Calculated properties

## La₄InTe₃ [I4/mmm]
r2SCAN results
lattice constant a: 6.518 Å
lattice constant c: 13.08 Å
density: 6.296 g/cm³
mean distance to the nearest neighbour: 3.252 Å
shortest distance between two atoms: 3.241 Å

## BaScP [P4/nmm]
r2SCAN results
lattice constant a: 4.266 Å
lattice constant c: 10.65 Å

## YHBrI [P63mc], Cl substituting for Br, 1 in 8
r²SCAN+D3(BJ) results
lattice constant a: 3.901 Å
lattice constant c: 14.72 Å
mean distance from the doped site to its 6 nearest neighbours: 2.818 Å
change in volume per atom: -0.543 %

## Ti₃CoAl₈ [P2/m]
r2SCAN results
lattice constant a: 5.540 Å
lattice constant b: 3.904 Å
lattice constant c: 8.654 Å

## InAlSe₃ [Cc], Ge_In defect, on 1 of 6 sublattice sites
r²SCAN+D3(BJ) results
lattice constant a: 3.907 Å
lattice constant b: 20.25 Å
lattice constant c: 6.417 Å
mean distance from the doped site to its 6 nearest neighbours: 2.708 Å
change in volume per atom: -0.889 %

## ordered Zr₀.₆₂₅Ti₀.₃₇₅N [Cmm2], Ta_Zr defect (site 1 of 4), on 1 of 10 sublattice sites
r2SCAN results
lattice constant a: 6.295 Å
lattice constant b: 8.917 Å
lattice constant c: 6.299 Å
mean distance from the doped site to its 6 nearest neighbours: 2.181 Å
change in volume per atom: -1.011 %

## MnHgTe2 [R-3m], In substituting for Hg, 1 in 7
PBEsol results
lattice constant a: 3.851 Å
lattice constant c: 23.23 Å
mean distance from the doped site to its 6 nearest neighbours: 3.239 Å
change in volume per atom: 0.682 %

## IrIn₆Se₂S [P1], Br_Se defect (5-fold site), on 1 of 6 sublattice sites
PBEsol results
lattice constant a: 6.608 Å
lattice constant b: 6.712 Å
lattice constant c: 7.678 Å
mean distance from the doped site to its 5 nearest neighbours: 3.175 Å
change in volume per atom: 1.631 %

## Sc₄SbS₂ [Cmcm]
r2SCAN results
lattice constant a: 3.811 Å
lattice constant b: 12.13 Å
lattice constant c: 12.36 Å
density: 4.249 g/cm³
mean distance to the nearest neighbour: 2.564 Å
mean distance from Sb to its 6 nearest neighbours: 2.940 Å

## TiPdP, (001) film, ≈11-Å-thick layer, indices in the ordered crystal's lattice basis
PBEsol results
lattice constant a: 3.687 Å
lattice constant b: 6.233 Å
mean distance to the nearest neighbour: 2.433 Å
height between the outermost atoms: 9.436 Å

## Sc₂GeTe [P6₃/mmc]
r2SCAN results
lattice constant a: 4.023 Å
lattice constant c: 13.40 Å
density: 5.131 g/cm³
mean distance to the nearest neighbour: 2.802 Å
shortest distance between two atoms: 2.735 Å

## Y3PdIn5 [P31m]
r2SCAN results
lattice constant a: 7.449 Å
lattice constant c: 4.498 Å

## Ba₂Cu₂TeSe₂ [P1̄]
HSE06 results
lattice constant a: 4.392 Å
lattice constant b: 7.991 Å
lattice constant c: 6.504 Å
density: 5.620 g/cm³
mean distance to the nearest neighbour: 2.767 Å
mean distance from Te to its 2 nearest neighbours: 2.708 Å

## LaSe₂ [Pma2], I_Se defect (site 1 of 4), on 1 of 16 sublattice sites
r2SCAN results
lattice constant a: 8.608 Å
lattice constant b: 4.338 Å
lattice constant c: 8.602 Å
mean distance from the doped site to its 5 nearest neighbours: 3.313 Å
change in volume per atom: 1.782 %

## Mn₂Ni₃Si [P6₃/mmc], Al_Si defect, on 1 of 6 sublattice sites
PBEsol results
lattice constant a: 4.700 Å
lattice constant c: 7.298 Å
mean distance from the doped site to its 6 nearest neighbours: 2.344 Å
change in volume per atom: 0.665 %

## Ag₈CuIn₅ [P3m1], Zn_Ag defect (site 6 of 8), 3.12% Zn doping
PBEsol results
lattice constant a: 3.046 Å
lattice constant c: 32.91 Å
mean distance from the doped site to its 12 nearest neighbours: 2.827 Å
change in volume per atom: -0.264 %

## In₇GaSe₆S₂ [P1]
r²SCAN+D3(BJ) results
lattice constant a: 3.949 Å
lattice constant b: 6.847 Å
lattice constant c: 17.09 Å

## La₂Co₂GeSi [P4mm], Ga_Ge defect, on 1 of 4 sublattice sites
PBEsol results
lattice constant a: 4.049 Å
lattice constant c: 7.120 Å
mean distance from the doped site to its 4 nearest neighbours: 2.413 Å
change in volume per atom: 0.026 %

## Rh₂Si [Pnma], Al_Si defect, on 1 of 8 sublattice sites
r2SCAN results
lattice constant a: 5.389 Å
lattice constant b: 3.943 Å
lattice constant c: 7.432 Å
mean distance from the doped site to its 10 nearest neighbours: 2.607 Å
change in volume per atom: 0.147 %

## ordered Hg₀.₅Zn₀.₅Te [P2]
r2SCAN results
lattice constant a: 6.361 Å
lattice constant b: 6.347 Å
lattice constant c: 9.962 Å

## Ti6PtSn2 [P-62m]
r2SCAN results
lattice constant a: 7.552 Å
lattice constant c: 3.301 Å

## Ca2Al2O5 [Ima2], Nb substituting for Al (4-fold site), 1 in 8
HSE06 results
lattice constant a: 14.77 Å
lattice constant b: 5.335 Å
lattice constant c: 5.283 Å
mean distance from the doped site to its 4 nearest neighbours: 1.938 Å
change in volume per atom: 2.466 %

## BiTaO4 [P-1], S substituting for O (site 3 of 8), 1 in 16
HSE06 results
lattice constant a: 5.696 Å
lattice constant b: 7.897 Å
lattice constant c: 7.743 Å
mean distance from the doped site to its 2 nearest neighbours: 2.459 Å
change in volume per atom: 4.054 %

## Sb₄Te₃ [R3̄m]
r2SCAN results
lattice constant a: 4.320 Å
lattice constant c: 43.34 Å
expt.: a = 4.26, c = 41.55 Å (laitakarite type)

## Ca3Al3Si2SbO14 [P321], Se substituting for O (next to 1 Al and 1 Si), 1 in 42
HSE06 results
lattice constant a: 8.105 Å
lattice constant c: 4.940 Å
mean distance from the doped site to its 2 nearest neighbours: 2.306 Å
change in volume per atom: 3.020 %

## SrHN [Cmcm]
HSE06 results
lattice constant a: 5.184 Å
lattice constant b: 6.384 Å
lattice constant c: 5.453 Å
density: 3.778 g/cm³
mean distance to the nearest neighbour: 1.499 Å
shortest distance between two atoms: 1.033 Å

## Ca₂Mg₂CuP₃ [P6₃/mmc]
r2SCAN results
lattice constant a: 4.142 Å
lattice constant c: 21.79 Å

## YZrCoNiAl [Pmm2]
r2SCAN results
lattice constant a: 4.110 Å
lattice constant b: 5.302 Å
lattice constant c: 7.870 Å
density: 6.288 g/cm³
mean distance to the nearest neighbour: 2.561 Å
mean distance from Y to its 15 nearest neighbours: 3.090 Å

## Ba2CaAl2As4 [P-1], Hg substituting for Al, 1 in 8
r2SCAN results
lattice constant a: 4.206 Å
lattice constant b: 7.701 Å
lattice constant c: 8.297 Å
mean distance from the doped site to its 4 nearest neighbours: 2.753 Å
change in volume per atom: 0.301 %

## NaCl-type PuBi
PBEsol results
remark: not the ground state
lattice constant a: 6.303 Å
density: 12.02 g/cm³
mean distance to the nearest neighbour: 3.152 Å
mean distance from Bi to its 6 nearest neighbours: 3.152 Å
expt.: a = 6.35 Å (NaCl type, X-ray diffraction), density = 11.62 g/cm³ (fcc)

## Hf4TaSe10 [P-3m1]
r²SCAN+D3(BJ) results
lattice constant a: 3.700 Å
lattice constant c: 31.06 Å

## AuGaS₂ [R3̄m], Br_S defect, 12.5% Br doping
r2SCAN results
lattice constant a: 3.637 Å
lattice constant c: 21.56 Å
mean distance from the doped site to its 4 nearest neighbours: 2.738 Å
change in volume per atom: 2.211 %